First-principles data

The O primary knock-on atom (PKA) in SiO2 (low-quartz structure, struck atom bound to 2 Si, 0 K box of 180 atoms, launched with 35.7 eV of kinetic energy ca. 3° off the [10-10] direction and 28° off a direct hit on a bonded atom, Si lying 1.4 Å ahead at a lateral offset of 0.8 Å, one simulation) was studied in r2SCAN molecular dynamics, where its number of oxygen vacancies remaining equals 0.00, its number of silicon vacancies remaining equals 0.00, its number of displaced atoms remaining (interstitial, off-site or antisite) equals 5, its like-atom replacement count equals 1 and its final PKA displacement equals 2.6 angstrom.